{"formula": "Imma Ca3GeO(001) on Fm-3m Mg2Si(110)", "xc": "r2SCAN+rVV10", "work of separation [J/m²]": 1.19, "shortest film–substrate distance [Å]": 2.95, "interfacial dipole [eV]": -1.54}